DFT results

Task: estimate the RPBE on rescaled r2SCAN geometries result for an isolated [10-10] nanowire with a diameter of 1.02 nm, made of titanium (Ti) (P63/mmc, hexagonal) (24 atoms in one repeat length).
Answer: Fermi-level DOS per atom 1.22 states/(eV atom)

Q: What does r2SCAN on PBEsol geometries give for the amorphous phase of Ru24W36C40 (amorphized by a melt-quench cycle) (remark: some light atoms bonded to each other; not fully relaxed; a learned potential made the glass)?
A: The g(E_F) is 0.46 states/(eV atom).

Task: estimate the PBEsol result for Sn randomly substituted for Al in ruthenium aluminide (RuAl) (Pm-3m, cubic) (Al-site fraction 12%, overall site fraction 6.1/100).
Answer: Fermi-level DOS per atom 0.77 states/(eV atom)

Task: estimate the PBEsol result for random vacancies on the Si sublattice of dinickel silicide (Ni2Si) (Pnma, orthorhombic) (36% Si-site defects, equivalent to 12.0 in every 100 lattice sites, spins initialized ferromagnetically) (remark: the lattice partly rebuilt itself on relaxing; not fully relaxed).
Answer: Fermi-level DOS per atom 0.69 states/(eV atom)